DFT results

Compound & Space group & Case & Functional & Remark & Result \\
\hline
monoclinic HfO$_2$ & P2$_1$/c, #14 & H–N defect pair ($\mathrm{H_{i}}$–$\mathrm{N_{i}}$), M$_{tot}$ = 0 μ_B at q = 0, M$_{tot}$ = 1 μ_B at q = -1 & r2SCAN meta-GGA & one charge is never the lowest (negative U) & mass-weighted displacement ΔQ between charge states 0 and -1 3.96 amu^½ Å; maximum atomic displacement between charge states 0 and -1 0.41 Å \\
reaction 3 Mo(PF3)6(g) + SiH3N(CH3)2(g) → Mo3Si(s) + 18 PF3(g) + CH3NCH2(g) + 2 H2(g) & - & - & ωB97M(2) with measured sublimation enthalpies and rev-vdW-DF2's formation energy of the solid & the same calculation in ωB97M-V missed its lab check & ΔH$_{rxn}$(298 K) 9.02 eV \\
clean (101)-oriented anatase-type TiO$_2$ surface & - & Cl atom (bonded to Mo, and to Ti of the surface) of intact adsorbed MoO2Cl2, adsorbate coverage of 0.86 per nm² & r²SCAN+rVV10 & partly dissociated, with a bond stretched by over 18% & Cl-Mo bond distance 2.70 Å; bond length between adsorbate Cl and surface Ti 2.46 Å; height relative to the topmost heavy atom of the surface before adsorption 1.7 Å \\
gaseous B(SMe)3 & - & name: tris(methanethiolato)borane & CCSD(T)//ωB97X-D3(BJ) & not checked against measurements & vertical ionization energy 8.85 eV; adiabatic ionization energy 8.73 eV \\
interstitial O at the coincidence interface of NiAl(110) with two sheets of graphene & - & solute coverage of one atom per 1.04 nm², surface unit cells matched 9:20, relative rotation 30°, 0.8% and -1.2% strain on graphene & RPBE+D4 & the same calculation in r2SCAN missed its lab check; an idealized interface, with no sites tried inside the graphene & change in Griffith work of interfacial separation per solute atom (Rice-Wang, negative if embrittling), solute on the NiAl fracture surface -0.06 eV \\
amorphous Ga-Zn oxide (Ga:Zn = 5:1) & - & O atom (bonded to 2 Ga and 1 Zn; 3.61 Å from the defect) at interstitial H (charge -1; as H on metal; nearest metals Ga at 1.5 Å, Ga at 2.0 Å, Ga at 3.2 Å, Zn at 3.3 Å and Ga at 3.6 Å) & LAK on r²SCAN geometries & such values missed their lab check; a learned potential made the glass; usually not the lowest form at this charge; includes a lasting rearrangement of the glass & oxygen-17 quadrupolar coupling C_Q 5.16 MHz \\
gaseous CH2F⁻ & - & singlet, anion of: fluoromethyl radical & ωB97X-D3(BJ) & - & energy of zero-point vibrations 0.632 eV \\
amorphous InGaZnO4 & - & Zn atom (neighbours O at 1.94, 1.95, 1.97 and 2.05 Å; nearest metal Ga at 3.07 Å; 2.74 Å from the defect) at interstitial H (charge 0; as H on metal; nearest metals Zn at 1.8 Å, Zn at 2.7 Å, Ga at 3.0 Å, Ga at 3.3 Å and Ga at 3.3 Å) & r2SCAN meta-GGA & a learned potential made the glass; the isotropic part lacks core polarization; this form is never the stable one in HSE06 & ⁶⁷Zn isotropic hyperfine parameter A$_{iso}$ -5.5 MHz; principal ⁶⁷Zn HFCC (smallest in magnitude) -5.0 MHz; principal ⁶⁷Zn hyperfine coupling constant of intermediate magnitude -5.6 MHz; ⁶⁷Zn hyperfine coupling A$_{zz}$ (largest-magnitude principal value) -5.7 MHz \\
ZrCl$_3$(AsH$_3$)⁺ formation from gas-phase ZrCl$_4$(AsH$_3$) (e⁻ + ZrCl$_4$(AsH$_3$) → ZrCl$_3$(AsH$_3$)⁺ + Cl + 2e⁻) & - & - & r²SCAN-D4//ωB97X-D3(BJ) & not checked against measurements & thermochemical threshold E$_{th}$(0 K) 11.19 eV \\
gas-phase reaction SeH(NEtMe) → Se + HNEtMe & - & - & ωB97M-V//PBE0-D3(BJ) & not checked against measurements; the products need a change of spin & one-step enthalpic barrier at 298 K 141.2 kJ mol⁻¹; single-step barrier height in Gibbs free energy at 298 K and 1 bar 142 kJ mol⁻¹; single-step barrier height in Gibbs free energy at 500 K and 1 bar 143 kJ mol⁻¹; single-step barrier height in Gibbs free energy at 700 K and 1 bar 145 kJ mol⁻¹ \\
an interstitial N2 molecule in amorphous Ga-Zn oxide (Ga:Zn = 2:1) & - & at a site beside a void where it rests at charge 0 as an N2 molecule, with N bonded to no metal, and N bonded to no metal, Fermi level at the conduction band minimum, against N2 gas & HSE06 (relaxed in HSE06) & a learned potential made the glass; not checked against measurements; without dispersion; one site in one model & E$_f$ (q = 0) 0.33 eV \\
amorphous SiO$_2$ with 4.1 OH/nm² & - & band of the O-H stretch of OH bonded to Si (2 modes per cell) at the reacting site before the step O-H* + Si(nPr)(OMe)3 → O-Si(nPr)(OMe)2* + MeOH, cell area 1.5 nm² & rev-vdW-DF2 & not checked against measurements; one small patch, and a learned potential made the glass & infrared intensity per cell for polarization perpendicular to the surface 60 km/mol \\
gaseous SiF3(dmp) & - & name: (3-dimethylaminopropyl)trifluorosilane & ωB97M-V without VV10//ωB97X-D3(BJ) & not checked against measurements & rotationally averaged electronic polarisability in the static limit 13.5 Å3 \\
BN & F-43m & vacancy of B next to a vacancy of N, charge -1, spin 1/2, about Cs symmetry, nucleus: B with 4 N at 1.47 to 1.59 Å, 3.05 Å from the atom with the most spin, mean of 2 alike & PBEsol on HSE06 geometries & - & isotropic component of the boron-11 hyperfine interaction -3.87 MHz; b(¹¹B) (A∥ = a + 2b) 0.82 MHz; C$_Q$(¹¹B) -1.17 MHz; spin density integrated over the atom's Voronoi cell -0.001 electrons \\
beta-Si3N4 & P63/m & Mg on Si's site next to a vacancy of N, on the N site with 3 Si neighbours at a mean 1.74 Å, net spin 1 μB at charge -2 and 0 μB at charge -3 & r²SCAN + one-dimensional multiphonon theory with HSE06 coupling & the pair isn't bound at some charges; other routes probably dominate; the repulsion is overstated; such values missed their lab check badly, and real capture can be far faster & σ$_n$ (direct multiphonon, 300 K, q = -2) 2.3e-22 cm² \\
Ge wet-etch step modeled by Ge-Ge cleavage of the Ge(GeH$_3$)(OH)$_2$-GeH$_3$ cluster with H$_3$PO$_4$ in water & - & associative attack at 1 molar etchant, with 3 more water molecules included explicitly & PBE0-D3(BJ)/SMD//B3LYP-D4 & this method missed its lab check; in ωB97M-V/SMD it lies below a neighboring minimum, so is no barrier from that side & free energy at 25 °C of the third activated complex (2 hydrogen transfers) with the separated reactants taken as zero 109.6 kJ mol⁻¹ \\
amorphous In-Zn oxide (In:Zn = 1:3) & - & H atom (of a hydroxyl; nearest O at 1.012 and 1.62 Å; its O has Zn at 1.98 Å (which has 3 O), In at 2.18 Å (5 O), Zn at 2.21 Å (5 O)) at an O vacancy holding two H (charge +2; as one H on metal and a hydroxyl; the missing O was bonded to 1 In and 3 Zn; nearest metals Zn at 1.9 Å, Zn at 1.9 Å, In at 2.4 Å, Zn at 2.5 Å and Zn at 3.0 Å) & HSE06 on r²SCAN geometries & such values missed their lab check, which had only other elements; a learned potential made the glass & C_Q(²H) 0.171 MHz; asymmetry parameter η of the electric field gradient tensor 0.04 \\
W(110)/amorphous Al$_2$O$_3$/W(110) with an excess of 6.2 O atoms nm⁻² & - & O atom (bonded to 3 Al at 1.78 to 1.91 Å; 3.7 Å into the amorphous Al2O3 from the electrode's outer plane) in a stack & PBEsol ΔSCF on r²SCAN geometries & atoms' shifts narrowly missed their lab check; one small model of the interface; the stack has a lower, rebuilt form; the oxide's binding energies are probably too high & BE(O 1s) from the Fermi level after calibration against a single measured line 531.65 eV \\
beta-Ga$_2$O$_3$ & - & S at an interstitial site ($\mathrm{S_{i}}$), in the most stable geometry along its diffusion pathway & GGA-PBEsol & a rival form or path lies close; not checked against measurements & relaxation volume of the defect with charge 0 19.9 Å3 \\
diamond cubic Si & - & Li at a substitutional site ($\mathrm{Li_{Si}}$), using elemental reference phases for the atomic chemical potentials & HSE06 hybrid DFT & not checked against measurements & formation energy for E$_F$ in the middle of the band gap 3.40 eV; thermodynamically stable charge state at E$_F$ = E$_{VBM}$ + E$_g$/2 0.00 e; energy of formation for net charge +1 with the electron chemical potential at the VBM 3.21 eV; energy of formation for net charge 0 with the electron chemical potential at the VBM 3.40 eV; energy of formation for net charge -1 with the electron chemical potential at the VBM 3.98 eV; energy of formation for net charge -2 with the electron chemical potential at the VBM 5.04 eV \\
wurtzite GaN with Zn on 12.5% of the cation sites and Hf on 12.5% of the cation sites & - & stress-free, one quasi-random Ga36Zn6Hf6N48 cell & GGA-PBEsol & not checked against measurements & basal-plane static dielectric constant at fixed strain 11.11; low-frequency dielectric constant for E ∥ c, clamped cell 13.99 \\
homolytic cleavage of the Bi–Cl bond in gaseous BiCl & - & - & PBE0-D3(BJ)//ωB97X-D3(BJ) & not checked against measurements & dissociation energy at 0 K 3.14 eV \\
normal O site near the interface of an amorphous HfO$_2$ film on amorphous InGaZnO$_4$ & - & 5.7 Å into the amorphous HfO2 from interface 1, total charge +1, reaction: O-H → H on another O, sought towards the channel's middle & r2SCAN meta-GGA & one path at one site in one model; an end point may not be fully relaxed; not checked against measurements & forward energy barrier 0.63 eV; reverse barrier 0.38 eV; energy change of the reaction (products minus reactants) 0.25 eV \\
HfSiO$_4$ & I4$_1$/amd, #141 & H–H defect pair ($\mathrm{H_{i}}$–$\mathrm{H_{i}}$), charge state -2, C2 symmetry & HSE06 at r²SCAN's lattice & - & length of the 2nd shortest H–Si bond at the defect center 1.560 Å; shortest H–Si bond length at the defect 1.560 Å \\
aqueous C7H6NO4⁺ & - & singlet, protonated at carboxyl O ×2 and ring N; ligand, in any protonation state: dipicolinate & ωB97M-V/SMD//B3LYP-D4 with no outer waters & - & E(HOMO) -11.040 eV; E(LUMO) (may correspond to a diffuse state) -1.176 eV; solvation energy from a continuum solvent model -268.0 kJ mol⁻¹; μ (center-of-mass origin) 4.01 D \\
gas-phase dissociation TeH(NEtMe)⁻ (in loosely held pieces) → Te(NEtMe) + H⁻ & - & - & ωB97M-V//ωB97X-D3(BJ) & not checked against measurements & energy change on dissociation at 0 K 2.45 eV \\
the reactant complex of the gas-phase oxidative addition Ir(acac) + HI → IrH(acac)I & - & singlet; acac: acetylacetonate & r²SCAN-D4//ωB97X-D3(BJ) & not checked against measurements & enthalpy relative to the separated reactants at 298 K -124.3 kJ mol⁻¹ \\
Bi3 cluster on Ru(0001) & - & lowest-lying isomer found, unreacted with the support & GGA-PBEsol & the same calculation in r2SCAN+rVV10 missed its lab check & binding energy per atom relative to isolated adatoms (positive = bound) 0.07 eV; energy cost of splitting off one atom as an isolated adatom 0.11 eV; binding energy per atom relative to free atoms (positive = bound) 4.65 eV \\
amorphous HfO2 between TaN(001) electrodes & - & model's only Hf atom bonded to five O in the amorphous HfO2 in a stack & PBEsol on r²SCAN geometries & atoms' shifts narrowly missed their lab check; one small model of the interface; the shift's zero is unsure by a few tenths of an eV; the frozen core made Hf's shifts 21% too large in test molecules & initial-state Hf 4f binding-energy shift (relative to the mean line 3 to 5.5 Å from the metal in the amorphous HfO2) -0.40 eV \\
Y-doped rocksalt Al$_{0.83}$Sc$_{0.17}$N with 12.5% of the cation sites substituted & - & fully relaxed, single Al$_{34}$Sc$_8$Y$_6$N$_{48}$ SQS & HSE06 on r²SCAN+rVV10 geometries & this method missed its lab check & calculated band gap (counting any defect levels) 2.46 eV \\
B2 LaAg & - & relaxed using the r2SCAN functional & r²SCAN with spin–orbit coupling + Boltzmann transport with a constant relaxation time & the same calculation in r2SCAN missed its lab check on Hall coefficients for a constant mean free path; the lattice has imaginary phonons at 295 K in one or more functionals & initial slope dρ_H/dB of the ordinary Hall resistivity at 295 K (negative if electron-like) 1.28 ×10⁻¹⁰ m³/C \\
hydroxylated monoclinic ZrO$_2$(-111) slab carrying 4.5 bridging OH groups per square nanometer & - & band of the bend of OH bonded to two Zr (the highest in wavenumber of 4 such; one mode per cell) at the reacting site after the step O-H* + MoO2Cl2 → O-MoO2Cl* + HCl, cell area 1.3 nm² & GGA-PBEsol & such values missed their lab check in r2SCAN+rVV10; the product may have lower forms & harmonic normal-mode frequency 852 cm-1 \\